Relaxed structures from a DFT study of interstitial Si near the interface of SiO2 on Si(001) (model 3)

They can include metastable forms and reference structures, such as a clean host or a free molecule. Learned potentials proposed many of the starting structures, and made any amorphous part.

A periodic cell (H6O69Si134, charge -2), relaxed in r2SCAN:
209
Lattice="10.8886 0 0 0 10.8886 0 0.5359 0.1607 30.0152" pbc="T T T"
O 2.83 8.205 0.187
O 8.333 2.721 0.291
Si 4.389 4.096 0.707
Si 1.691 7.118 0.696
Si 3.946 9.322 0.692
Si 1.294 1.266 0.756
Si 7.262 1.587 0.847
Si 7.462 7.376 0.831
Si 9.149 9.08 0.803
Si 9.448 3.757 0.946
Si 2.825 5.411 1.908
Si 2.839 0.037 2.017
Si 8.332 5.519 2.023
Si 0.095 8.21 2.026
Si 5.583 8.213 1.989
Si 5.673 2.77 2.113
Si 8.306 10.84 2.128
Si 0.05 2.571 2.24
Si 4.222 6.772 3.307
Si 4.225 1.389 3.377
Si 1.486 4.074 3.358
Si 6.976 4.178 3.444
Si 9.718 6.793 3.427
Si 1.455 9.576 3.392
Si 6.842 9.575 3.446
Si 9.617 1.246 3.578
Si 2.854 2.744 4.716
Si 5.551 5.483 4.75
Si 2.849 8.157 4.654
Si 8.279 8.177 4.699
Si 5.528 0.044 4.788
Si 8.281 2.743 4.773
Si 0.161 5.423 4.756
Si 0.14 10.84 4.853
Si 1.494 1.386 6.105
Si 6.905 1.404 6.124
Si 4.199 4.106 6.09
Si 9.669 4.076 6.111
Si 1.515 6.817 6.075
Si 6.925 6.845 6.09
Si 4.164 9.522 6.076
Si 9.616 9.493 6.13
Si 5.547 2.76 7.445
Si 2.853 5.465 7.442
Si 8.286 5.455 7.406
Si 11.005 8.143 7.424
Si 5.549 8.197 7.427
Si 2.826 10.891 7.426
Si 8.274 10.907 7.44
Si 11.014 2.723 7.457
Si 4.177 1.386 8.761
Si 9.633 1.373 8.812
Si 1.488 4.092 8.79
Si 6.929 4.115 8.783
Si 4.207 6.834 8.805
Si 9.642 6.796 8.774
Si 1.453 9.533 8.774
Si 6.893 9.564 8.793
Si 5.519 0.057 10.108
Si 2.849 2.735 10.129
Si 8.269 2.757 10.137
Si 10.996 5.435 10.105
Si 5.577 5.465 10.133
Si 2.823 8.201 10.123
Si 8.267 8.168 10.079
Si 10.996 10.885 10.135
Si 1.471 6.788 11.442
Si 9.6 9.514 11.447
Si 1.488 1.367 11.473
Si 6.844 1.433 11.472
Si 4.221 4.096 11.485
Si 9.652 4.104 11.494
Si 6.936 6.832 11.486
Si 4.156 9.61 11.47
Si 10.951 8.108 12.746
Si 5.539 8.238 12.739
Si 8.19 10.896 12.709
Si 11.029 2.731 12.796
Si 2.855 5.458 12.793
Si 8.297 5.467 12.847
Si 5.529 2.775 12.913
Si 2.823 10.94 12.888
Si 9.558 1.352 14.003
Si 4.192 6.906 14.092
Si 1.397 9.459 14.066
Si 6.853 9.588 14.127
Si 1.541 4.068 14.161
Si 9.662 6.807 14.229
Si 4.165 1.428 14.323
Si 6.94 4.154 14.25
Si 10.845 10.79 15.29
Si 8.273 8.277 15.441
Si 8.338 2.702 15.48
Si 11.077 5.407 15.515
Si 5.661 5.731 15.471
Si 2.768 8.188 15.455
Si 5.551 10.908 15.597
Si 3.015 2.992 15.694
O 1.015 0.904 16.055
Si 10.077 3.679 16.729
Si 4.179 4.642 16.812
Si 1.752 6.575 16.829
Si 3.997 9.608 16.825
Si 9.372 9.802 16.793
Si 7.218 1.161 16.852
Si 6.865 7.153 16.881
Si 0.789 2.03 17.192
O 2.303 2.626 17.195
O 2.983 5.634 17.38
O 8.315 10.931 17.372
H 3.106 10.531 17.588
O 4.944 4.017 18.121
H 9.702 4.117 18.093
O 10.024 9.066 18.116
O 6.668 1.974 18.171
O 1.026 7.187 18.17
Si 5.415 8.494 18.276
O 11.213 1.235 18.535
Si 7.774 6.067 18.694
Si 6.254 3.395 18.823
O 7.495 4.446 18.771
Si 10.617 7.786 18.9
O 9.456 6.608 19.049
O 6.019 9.796 19.119
O 4.846 7.484 19.468
Si 11.006 1.291 20.127
O 5.877 3.119 20.368
O 11.08 8.268 20.387
Si 8.122 7.409 20.487
O 9.433 1.264 20.552
O 0.782 2.663 20.621
Si 5.783 10.355 20.622
O 4.764 0.725 20.708
O 0.814 10.852 20.78
O 3.345 2.878 21.099
Si 4.759 7.607 21.087
Si 4.817 2.259 21.231
O 7.165 10.898 21.228
O 1.773 4.981 21.361
Si 11.033 9.52 21.422
O 3.237 7.255 21.528
O 5.135 9.136 21.493
Si 1.876 3.361 21.566
O 8.354 6.193 21.642
Si 8.663 0.35 21.654
O 9.511 9.878 21.827
O 5.766 6.592 21.861
Si 2.457 6.085 22.321
Si 7.09 6.019 22.624
O 5.33 2.34 22.769
O 0.873 9.122 22.805
O 6.917 4.467 23.015
O 8.627 1.109 23.075
O 1.512 2.886 23.065
O 3.57 5.267 23.17
O 1.379 6.665 23.375
Si 6.114 3.307 23.802
H 1.837 3.355 23.841
O 7.369 6.928 23.943
Si 0.628 7.986 23.933
O 9.945 7.669 24.135
Si 8.097 1.152 24.594
O 7.082 2.405 24.721
Si 3.87 5.061 24.734
O 5.095 4.03 24.82
Si 8.624 7.196 24.936
O 7.338 10.648 24.964
O 2.552 4.335 25.34
O 1.244 8.46 25.341
O 4.187 6.493 25.394
O 9.361 1.426 25.561
O 8.931 5.779 25.664
H 2.72 10.479 25.719
O 5.589 8.743 25.819
O 8.172 8.358 25.983
Si 7.011 9.499 26.071
O 0.754 2.672 26.235
Si 2.1 9.341 26.408
Si 4.618 7.617 26.484
Si 10.166 2.193 26.731
Si 2.008 3.587 26.672
O 3.276 8.368 26.996
O 9.37 3.556 27.128
Si 9.031 5.146 27.149
O 3.175 2.659 27.277
O 5.345 4.162 27.489
O 6.968 10.231 27.509
O 1.115 9.904 27.561
O 1.642 4.749 27.712
O 5.407 6.828 27.661
O 5.365 1.449 27.792
O 10.368 1.116 27.92
O 7.626 5.37 27.892
O 10.207 5.992 27.885
Si 4.583 2.838 28.052
Si 6.052 5.44 28.21
Si 6.152 0.256 28.573
Si 11.058 10.699 28.619
Si 0.624 5.504 28.714
O 9.951 9.684 29.222
O 1.43 6.73 29.366
H 7.7 7.305 29.412
O 5.104 10.193 29.351
O 7.205 0.974 29.544
O 4.375 3.14 29.626
H 2.32 2.374 29.764
O 10.988 4.419 29.765
O 5.802 5.329 29.803
O 1.017 0.286 29.898

A periodic cell (H6O69Si134), relaxed in r2SCAN:
209
Lattice="10.8886 0 0 0 10.8886 0 0.5359 0.1607 30.0152" pbc="T T T"
O 2.815 8.234 0.204
O 8.327 2.77 0.276
Si 1.325 1.33 0.73
Si 4.423 4.138 0.715
Si 1.676 7.138 0.674
Si 7.491 7.44 0.731
Si 9.203 9.165 0.693
Si 3.898 9.378 0.7
Si 7.245 1.668 0.863
Si 9.471 3.807 0.864
Si 2.823 5.434 1.89
Si 5.599 8.244 1.921
Si 2.805 0.069 2.049
Si 8.342 5.573 1.953
Si 0.095 8.254 1.999
Si 8.316 10.878 2.076
Si 10.922 2.603 2.203
Si 5.682 2.829 2.16
Si 1.485 4.086 3.331
Si 4.239 6.799 3.265
Si 4.228 1.41 3.377
Si 7.01 4.236 3.433
Si 9.715 6.823 3.386
Si 1.441 9.596 3.399
Si 6.858 9.589 3.393
Si 9.615 1.275 3.544
Si 2.853 8.167 4.645
Si 2.846 2.756 4.718
Si 0.155 5.44 4.731
Si 5.558 5.511 4.741
Si 8.273 8.187 4.692
Si 5.541 0.043 4.768
Si 8.287 2.761 4.771
Si 0.122 10.863 4.852
Si 1.494 1.388 6.106
Si 6.908 1.403 6.11
Si 4.206 4.114 6.077
Si 9.68 4.087 6.103
Si 1.515 6.816 6.059
Si 6.925 6.85 6.092
Si 4.176 9.525 6.064
Si 9.612 9.499 6.124
Si 5.543 2.747 7.445
Si 8.282 5.446 7.419
Si 2.847 5.458 7.443
Si 11.003 8.136 7.426
Si 5.545 8.192 7.442
Si 2.829 10.883 7.434
Si 11.014 2.72 7.469
Si 8.265 10.9 7.452
Si 4.184 1.369 8.775
Si 9.635 1.353 8.818
Si 1.493 4.078 8.801
Si 6.927 4.087 8.789
Si 4.203 6.814 8.809
Si 9.648 6.778 8.783
Si 1.456 9.514 8.778
Si 6.892 9.549 8.806
Si 5.569 5.433 10.146
Si 10.994 5.406 10.137
Si 8.261 8.138 10.104
Si 2.811 8.168 10.148
Si 5.521 10.92 10.143
Si 2.845 2.709 10.156
Si 8.261 2.717 10.164
Si 10.993 10.855 10.153
Si 1.484 1.329 11.492
Si 6.86 1.38 11.52
Si 4.223 4.066 11.511
Si 9.645 4.059 11.517
Si 1.467 6.752 11.482
Si 6.932 6.782 11.499
Si 9.603 9.474 11.469
Si 4.155 9.567 11.487
Si 11.011 2.669 12.832
Si 2.857 5.415 12.843
Si 10.927 8.053 12.8
Si 5.531 8.18 12.759
Si 8.202 10.829 12.779
Si 8.283 5.41 12.884
Si 2.808 10.889 12.913
Si 5.536 2.739 12.951
Si 9.573 1.284 14.078
Si 4.208 6.86 14.14
Si 1.387 9.404 14.098
Si 1.517 4.011 14.179
Si 6.854 9.482 14.165
Si 4.167 1.368 14.326
Si 6.939 4.107 14.311
Si 9.632 6.736 14.283
Si 10.842 10.688 15.384
Si 8.335 2.633 15.544
Si 5.675 5.699 15.547
Si 2.758 8.134 15.488
Si 8.21 8.143 15.542
Si 11.057 5.327 15.554
Si 5.543 10.832 15.582
Si 2.996 2.917 15.692
O 1.028 0.732 16.197
Si 10.111 3.562 16.768
Si 4.146 4.577 16.788
Si 1.732 6.511 16.85
Si 3.975 9.59 16.827
Si 7.2 1.044 16.856
Si 9.336 9.665 16.852
Si 6.822 7.072 17.079
O 2.324 2.541 17.196
Si 0.817 1.929 17.266
O 2.957 5.557 17.374
O 8.296 10.826 17.389
H 3.099 10.534 17.572
O 4.915 3.906 18.053
O 6.566 1.801 18.153
H 9.814 3.962 18.157
O 1.003 7.125 18.172
O 9.913 8.898 18.185
Si 5.334 8.473 18.31
O 7.525 4.229 18.49
O 0.358 1.249 18.659
Si 6.227 3.27 18.731
Si 7.893 5.814 18.752
O 9.456 6.321 18.811
Si 10.516 7.561 18.888
O 5.976 9.73 19.179
O 4.646 7.476 19.426
Si 10.904 1.158 20.23
O 7.339 5.997 20.249
O 5.824 3.081 20.275
O 10.906 7.971 20.41
O 9.298 1.112 20.529
O 4.585 0.758 20.612
Si 5.576 10.365 20.627
O 0.596 10.616 20.764
O 0.649 2.463 20.917
O 3.236 2.975 20.94
Si 4.473 7.624 21.036
Si 4.685 2.298 21.124
O 6.937 10.938 21.276
O 2.967 7.192 21.444
O 4.806 9.171 21.425
Si 10.783 9.276 21.357
O 9.179 9.566 21.505
Si 8.499 0.162 21.584
O 1.543 4.881 21.633
Si 1.821 3.262 21.688
Si 6.898 5.888 21.78
O 5.466 6.634 21.84
O 6.868 4.417 22.442
Si 2.348 6.051 22.417
O 7.967 6.729 22.645
O 5.163 2.416 22.673
O 0.469 9.014 22.825
O 8.736 0.716 23.073
O 1.788 2.676 23.189
O 3.566 5.292 23.163
Si 7.682 8.219 23.315
Si 6.176 3.387 23.488
O 1.477 6.763 23.576
H 2.195 3.165 23.91
Si 0.913 8.177 24.128
O 7.231 2.474 24.291
Si 8.17 1.18 24.507
O 5.403 4.251 24.62
Si 4.06 5.136 24.685
O 1.97 9.056 24.969
O 10.597 7.874 25.142
Si 8.993 7.627 25.238
O 7.37 10.838 25.201
O 9.444 1.6 25.398
O 2.861 4.297 25.384
O 4.322 6.576 25.363
O 8.79 6.051 25.711
O 5.828 8.733 25.831
O 0.829 2.797 26.12
H 3.206 10.874 26.177
Si 7.131 9.63 26.26
O 8.41 8.646 26.401
Si 2.452 9.64 26.408
Si 4.76 7.68 26.471
Si 10.238 2.32 26.593
Si 2.065 3.684 26.644
O 9.441 3.684 26.994
O 3.465 8.495 27.007
Si 9.001 5.25 27.101
O 1.204 9.983 27.407
O 3.071 2.723 27.455
O 5.245 4.243 27.476
O 1.601 4.915 27.566
O 5.331 1.532 27.743
O 5.477 6.878 27.684
O 6.89 10.279 27.703
O 10.428 1.203 27.766
O 7.617 5.279 27.922
O 10.141 6.085 27.917
Si 4.546 2.901 28.072
Si 6.052 5.461 28.205
Si 11.16 10.805 28.462
Si 6.043 0.377 28.63
Si 0.599 5.569 28.644
O 10.075 9.802 29.151
H 7.728 7.342 29.321
O 1.406 6.763 29.363
O 4.942 10.37 29.4
O 7.07 1.109 29.614
O 1.155 0.432 29.712
O 4.477 3.136 29.67
O 11.025 4.422 29.681
O 5.812 5.371 29.81
H 2.438 2.549 29.921

A periodic cell (H6O69Si134), relaxed in r2SCAN:
209
Lattice="10.8886 0 0 0 10.8886 0 0.5359 0.1607 30.0152" pbc="T T T"
O 2.855 8.223 0.193
O 8.368 2.749 0.258
Si 1.328 1.304 0.725
Si 4.436 4.135 0.7
Si 1.719 7.125 0.665
Si 7.505 7.409 0.733
Si 9.215 9.128 0.692
Si 3.952 9.361 0.672
Si 7.281 1.633 0.807
Si 9.508 3.777 0.873
Si 2.852 5.427 1.896
Si 8.369 5.548 1.948
Si 5.624 8.227 1.925
Si 2.841 0.054 2.014
Si 0.122 8.234 1.983
Si 5.711 2.803 2.111
Si 8.337 10.86 2.061
Si 0.065 2.584 2.219
Si 1.507 4.084 3.334
Si 4.261 6.791 3.271
Si 4.25 1.405 3.351
Si 7.027 4.208 3.41
Si 9.737 6.812 3.377
Si 1.469 9.586 3.375
Si 6.879 9.583 3.388
Si 9.632 1.255 3.54
Si 2.872 8.164 4.639
Si 2.873 2.75 4.708
Si 0.174 5.437 4.731
Si 5.584 5.493 4.73
Si 8.295 8.181 4.685
Si 5.557 0.044 4.755
Si 8.305 2.749 4.762
Si 0.149 10.849 4.839
Si 1.511 1.387 6.095
Si 6.921 1.402 6.104
Si 4.224 4.111 6.072
Si 9.692 4.084 6.096
Si 1.53 6.819 6.056
Si 6.943 6.845 6.083
Si 4.19 9.53 6.055
Si 9.633 9.497 6.118
Si 5.56 2.75 7.444
Si 8.299 5.447 7.416
Si 2.863 5.461 7.437
Si 11.019 8.138 7.426
Si 5.559 8.194 7.43
Si 2.844 10.887 7.43
Si 8.282 10.902 7.444
Si 0.141 2.722 7.461
Si 4.194 1.378 8.772
Si 9.645 1.362 8.813
Si 1.502 4.087 8.795
Si 6.938 4.096 8.79
Si 4.211 6.827 8.804
Si 9.66 6.785 8.782
Si 1.468 9.523 8.777
Si 6.902 9.556 8.797
Si 11.006 5.418 10.139
Si 5.579 5.452 10.142
Si 8.271 8.15 10.1
Si 5.531 10.929 10.139
Si 11.004 10.869 10.149
Si 2.856 2.724 10.151
Si 8.273 2.728 10.166
Si 2.818 8.178 10.152
Si 1.489 1.349 11.488
Si 6.863 1.396 11.52
Si 4.225 4.092 11.504
Si 9.652 4.079 11.52
Si 1.468 6.769 11.493
Si 6.938 6.803 11.499
Si 9.608 9.492 11.464
Si 4.161 9.583 11.489
Si 11.021 2.692 12.833
Si 10.92 8.075 12.81
Si 5.538 8.201 12.764
Si 8.208 10.844 12.777
Si 5.538 2.773 12.942
Si 2.863 5.435 12.852
Si 8.287 5.436 12.887
Si 2.812 10.911 12.91
Si 9.575 1.309 14.069
Si 4.216 6.884 14.149
Si 1.383 9.434 14.098
Si 1.517 4.036 14.192
Si 6.862 9.505 14.172
Si 4.163 1.412 14.312
Si 6.938 4.139 14.312
Si 9.616 6.766 14.303
Si 10.828 10.715 15.385
Si 8.345 2.669 15.532
Si 2.763 8.169 15.481
Si 11.057 5.361 15.56
Si 5.676 5.721 15.569
Si 8.179 8.158 15.586
Si 5.561 10.899 15.552
Si 2.987 2.937 15.713
O 0.992 0.769 16.214
Si 10.099 3.606 16.782
Si 4.14 4.6 16.803
Si 3.973 9.685 16.762
Si 7.206 1.103 16.855
Si 1.733 6.551 16.851
Si 9.319 9.699 16.86
Si 6.78 7.096 17.146
O 2.308 2.557 17.213
Si 0.795 1.958 17.293
O 2.945 5.58 17.373
O 8.283 10.868 17.39
H 3.088 10.626 17.501
O 6.587 1.876 18.15
O 4.913 3.964 18.085
H 9.739 4.01 18.153
O 0.999 7.171 18.164
O 9.913 8.956 18.196
Si 5.239 8.545 18.281
O 0.341 1.267 18.684
O 7.488 4.31 18.678
Si 6.203 3.309 18.787
O 9.46 6.389 18.833
Si 7.89 5.898 18.865
Si 10.529 7.625 18.902
O 5.925 9.722 19.226
O 4.322 7.635 19.303
Si 10.848 1.169 20.248
O 5.741 3.029 20.3
O 7.45 6.179 20.393
O 10.966 8.062 20.399
O 9.232 1.043 20.492
O 4.568 0.69 20.733
Si 5.545 10.287 20.707
O 0.583 10.67 20.836
O 0.537 2.498 20.944
Si 4.252 7.603 20.923
O 3.15 2.904 20.974
Si 4.615 2.258 21.172
Si 10.814 9.303 21.42
O 6.918 10.779 21.4
O 5.147 6.378 21.454
O 2.768 7.241 21.458
O 4.797 9.046 21.464
Si 8.487 0.125 21.617
O 9.205 9.548 21.62
Si 1.741 3.245 21.724
O 1.484 4.868 21.698
Si 6.65 5.954 21.771
O 6.782 4.479 22.428
Si 2.259 6.069 22.467
O 5.105 2.439 22.711
O 7.272 7.002 22.843
Si 8.93 7.081 22.892
O 0.53 9.047 22.885
O 8.744 0.814 23.046
O 1.708 2.64 23.217
O 3.514 5.344 23.186
Si 6.125 3.434 23.489
O 1.439 6.777 23.673
H 2.133 3.118 23.937
Si 0.979 8.239 24.212
O 7.219 2.544 24.27
Si 8.113 1.214 24.472
O 5.357 4.287 24.631
Si 3.988 5.133 24.705
O 2.086 9.121 24.983
O 7.236 10.842 25.012
Si 9.146 7.571 25.177
O 10.714 8.016 25.322
O 2.805 4.229 25.355
O 4.192 6.551 25.433
O 9.336 1.562 25.465
O 8.95 6.026 25.745
O 5.687 8.754 25.755
O 0.796 2.719 26.128
O 8.287 8.622 26.086
Si 7.025 9.628 26.073
H 3.274 10.892 26.296
Si 4.704 7.677 26.48
Si 2.491 9.666 26.467
Si 10.198 2.275 26.621
Si 2.028 3.628 26.633
O 9.454 3.659 27.045
Si 9.034 5.227 27.149
O 3.438 8.483 27.093
O 3.062 2.697 27.447
O 1.21 10.005 27.42
O 5.221 4.24 27.465
O 1.558 4.874 27.531
O 6.9 10.291 27.537
O 5.341 1.531 27.75
O 5.501 6.889 27.653
O 10.393 1.171 27.801
O 7.603 5.274 27.875
O 10.127 6.054 28.032
Si 4.537 2.892 28.067
Si 6.043 5.462 28.176
Si 11.141 10.779 28.483
Si 6.102 0.346 28.557
Si 0.629 5.534 28.669
O 10.066 9.743 29.137
O 1.475 6.723 29.349
H 7.733 7.323 29.322
O 5.045 10.311 29.363
O 7.165 1.055 29.53
O 4.455 3.14 29.663
O 11.104 4.383 29.721
O 1.101 0.392 29.762
O 5.811 5.369 29.783
H 2.416 2.496 29.867

A periodic cell (H6O69Si134, charge +1, net moment 1 μB), relaxed in r2SCAN:
209
Lattice="10.8886 0 0 0 10.8886 0 0.5359 0.1607 30.0152" pbc="T T T"
O 8.317 2.774 0.248
O 2.812 8.243 0.174
Si 1.674 7.146 0.65
Si 1.337 1.342 0.729
Si 4.447 4.151 0.703
Si 7.491 7.445 0.723
Si 9.204 9.17 0.685
Si 3.906 9.378 0.674
Si 7.249 1.66 0.841
Si 9.457 3.818 0.834
Si 2.831 5.444 1.865
Si 8.34 5.576 1.946
Si 5.597 8.248 1.91
Si 2.819 0.073 2.03
Si 0.097 8.256 1.985
Si 5.688 2.824 2.144
Si 8.318 10.882 2.068
Si 10.918 2.621 2.176
Si 1.488 4.095 3.31
Si 4.236 6.805 3.255
Si 4.231 1.413 3.368
Si 7.01 4.233 3.424
Si 9.715 6.827 3.376
Si 1.445 9.601 3.381
Si 6.856 9.593 3.383
Si 9.618 1.288 3.528
Si 2.848 8.17 4.636
Si 2.841 2.758 4.703
Si 0.155 5.442 4.72
Si 5.551 5.508 4.728
Si 8.268 8.188 4.682
Si 5.538 0.044 4.762
Si 8.285 2.762 4.766
Si 0.121 10.868 4.834
Si 1.488 1.39 6.095
Si 6.903 1.404 6.105
Si 4.197 4.115 6.068
Si 9.677 4.089 6.096
Si 1.508 6.819 6.052
Si 6.917 6.85 6.082
Si 4.169 9.527 6.058
Si 9.607 9.504 6.11
Si 5.531 2.746 7.439
Si 8.272 5.445 7.411
Si 2.836 5.456 7.438
Si 10.991 8.137 7.419
Si 5.535 8.188 7.436
Si 2.818 10.883 7.428
Si 8.257 10.898 7.446
Si 11.006 2.717 7.464
Si 4.17 1.369 8.773
Si 9.624 1.351 8.815
Si 1.48 4.076 8.798
Si 6.913 4.087 8.784
Si 4.19 6.812 8.806
Si 9.633 6.779 8.778
Si 1.442 9.514 8.773
Si 6.88 9.547 8.802
Si 5.551 5.428 10.146
Si 10.974 5.402 10.133
Si 8.243 8.134 10.106
Si 2.792 8.163 10.145
Si 5.505 10.916 10.14
Si 2.828 2.705 10.157
Si 8.244 2.714 10.159
Si 10.977 10.85 10.153
Si 1.463 1.325 11.495
Si 6.843 1.377 11.518
Si 4.204 4.062 11.514
Si 9.624 4.055 11.516
Si 1.444 6.747 11.479
Si 6.909 6.779 11.503
Si 9.585 9.469 11.474
Si 4.133 9.564 11.487
Si 10.985 2.662 12.836
Si 2.827 5.408 12.843
Si 10.906 8.043 12.805
Si 5.501 8.174 12.764
Si 8.182 10.827 12.782
Si 8.257 5.402 12.887
Si 2.784 10.881 12.917
Si 5.516 2.731 12.954
Si 9.548 1.278 14.093
Si 4.165 6.859 14.144
Si 1.361 9.397 14.107
Si 1.489 4.002 14.184
Si 6.826 9.483 14.162
Si 4.143 1.361 14.33
Si 6.915 4.099 14.319
Si 9.608 6.721 14.288
Si 10.809 10.671 15.396
Si 5.626 5.685 15.54
Si 2.72 8.126 15.512
Si 8.179 8.139 15.534
Si 8.307 2.624 15.565
Si 11.027 5.306 15.569
Si 5.514 10.823 15.593
Si 2.966 2.907 15.697
O 0.996 0.689 16.241
Si 10.09 3.537 16.796
Si 4.101 4.571 16.797
Si 3.942 9.588 16.846
Si 7.166 1.033 16.872
Si 1.689 6.497 16.871
Si 9.293 9.652 16.859
Si 6.765 7.08 17.051
O 2.303 2.516 17.208
Si 0.801 1.901 17.286
O 2.919 5.551 17.405
O 8.261 10.814 17.415
H 3.077 10.534 17.604
O 4.87 3.887 18.063
O 6.531 1.777 18.187
H 9.817 3.946 18.19
O 0.937 7.09 18.207
O 9.854 8.884 18.216
Si 5.298 8.468 18.329
O 7.503 4.206 18.413
O 0.386 1.211 18.708
Si 6.201 3.269 18.71
Si 7.809 5.798 18.691
O 9.365 6.308 18.863
Si 10.44 7.53 18.887
O 5.956 9.715 19.224
O 4.618 7.487 19.476
O 7.124 5.929 20.149
Si 10.923 1.086 20.258
O 5.851 3.149 20.285
O 10.793 7.926 20.442
O 9.305 0.921 20.53
O 4.695 0.811 20.693
Si 5.559 10.345 20.663
O 0.571 10.531 20.826
O 0.644 2.366 21.01
O 3.249 2.946 20.992
Si 4.444 7.646 21.078
Si 4.742 2.365 21.164
Si 10.858 9.175 21.43
O 6.97 10.715 21.392
O 2.959 7.138 21.489
O 4.713 9.208 21.462
Si 8.496 0.136 21.673
O 1.541 4.808 21.733
Si 6.91 5.994 21.72
Si 1.833 3.187 21.756
O 5.521 6.783 21.936
O 9.2 9.45 21.882
O 8.135 6.943 22.248
O 6.966 4.608 22.54
Si 2.389 5.977 22.473
O 5.264 2.545 22.693
O 0.608 8.895 22.85
O 8.75 0.816 23.084
Si 8.243 8.328 23.056
O 1.838 2.578 23.246
O 3.65 5.247 23.166
Si 6.255 3.522 23.529
O 1.568 6.685 23.683
H 2.25 3.071 23.964
Si 1.063 8.128 24.199
O 7.32 2.6 24.314
Si 8.162 1.249 24.532
O 5.473 4.333 24.685
Si 4.081 5.143 24.72
O 2.079 9.068 24.995
O 7.279 10.888 25.083
Si 9.122 7.662 25.208
O 10.708 7.901 25.2
O 2.888 4.261 25.372
O 4.245 6.6 25.385
O 9.439 1.541 25.453
O 8.802 6.113 25.608
O 5.787 8.743 25.762
O 0.84 2.792 26.108
O 8.382 8.717 26.183
Si 7.064 9.675 26.152
H 3.247 10.917 26.223
Si 4.746 7.698 26.475
Si 2.495 9.683 26.457
Si 10.252 2.329 26.603
Si 2.078 3.676 26.643
O 9.443 3.718 26.892
Si 9.012 5.28 27.019
O 3.49 8.533 27.066
O 1.201 10.023 27.388
O 3.08 2.717 27.456
O 5.242 4.252 27.46
O 1.609 4.923 27.537
O 6.897 10.301 27.608
O 5.348 1.54 27.729
O 5.5 6.893 27.656
O 10.444 1.25 27.803
O 7.622 5.316 27.813
O 10.165 6.118 27.802
Si 4.558 2.905 28.07
Si 6.066 5.469 28.175
Si 11.166 10.828 28.477
Si 6.065 0.37 28.598
Si 0.593 5.591 28.601
O 10.076 9.814 29.134
O 1.394 6.778 29.331
H 7.737 7.343 29.309
O 4.979 10.341 29.357
O 7.109 1.079 29.576
O 10.961 4.449 29.61
O 1.175 0.424 29.719
O 4.493 3.143 29.662
O 5.859 5.361 29.779
H 2.438 2.554 29.899
